SG4 gives MgCd5Y8Ag2 (I4/mmm) (remark: doubtful: it includes the strain energy of another functional's geometry) a mixing energy relative to Mg3Y4Ag and Cd3Y4Ag in the P4/mmm structure of -1.277 meV atom⁻¹.